Computed values

| formula | system | method | remark | electronic energy of the quintet relative to the septet [eV] |
|---|---|---|---|---|
| gaseous MnBr | name: manganese monobromide | r2SCAN-D4//ωB97X-D3(BJ) | the quintet is spin-contaminated, so the true gap may differ much | 0.81 |
| gaseous Mo(Me-amd)⁻ | septet, anion of: (N,N'-dimethylacetamidinato)molybdenum | B2GP-PLYP-D3(BJ)//ωB97X-D3(BJ) | a ground state's spin is unsure | 0.14 |
| gaseous Cr(PF3) | name: (trifluorophosphine)chromium | B2GP-PLYP-D3(BJ)//ωB97X-D3(BJ) | the quintet is spin-contaminated, so the true gap may differ much | 0.47 |